Crystal; Case; Theory; Separation between the strontium atom and each of its 4 nearest carbon atoms [Å]; Stretching force constant between strontium and each of its 4 nearest carbon atoms [eV/Å²]
3C-carborundum; Sr_Si, charge +2, 2 unpaired electrons; r²SCAN; 2.34; 7.4